Computed values

r²SCAN run on amorphous InGaZnO4 (a-InGaZnO4), O atom (bonded to 1 In, 1 Ga and 1 Zn; 1.90 Å from the defect) at interstitial H (charge -1; as a hydroxyl; nearest metals Ga at 2.3 Å, Ga at 2.4 Å, Zn at 2.4 Å, In at 2.6 Å and Zn at 2.7 Å) (remark: not checked against measurements; a learned potential made the glass; it may ionize in a larger cell; metals trap two of the electrons, and in HSE06 such forms are almost never as stable as charge +1; includes a lasting rearrangement of the glass; without the cell's charged background, about 0.2 eV higher per unit of positive charge; with the core hole its sign may differ) finished: O 1s binding energy shift in the initial-state approximation, relative to the O mean in the pristine film = 0.26 eV, defect-induced initial-state shift in the O 1s binding energy of the same atom = 0.21 eV
HSE06 run on low quartz (SiO2), substitutional magnesium impurity at the silicon site adjacent to fluorine at an interstitial site (Mg(Si)–F(i)), charge -2, spin 1/2, about C1 symmetry, nucleus: O with 1 Si at 1.67 Å and 1 Mg at 2.19 Å, part of the defect and with the most spin finished: isotropic ¹⁷O hyperfine constant A_iso = -43.7 MHz, electron–nuclear dipolar coupling constant T for ¹⁷O (A∥ = A_iso + 2T) = -132 MHz, electric quadrupole interaction constant eQV_zz/h of O-17 = -13.6 MHz, quadrupole asymmetry parameter = 0.30, Voronoi atomic spin population ρ = 0.850 electrons, PAW-sphere s spin population of the atom = 0.012 electrons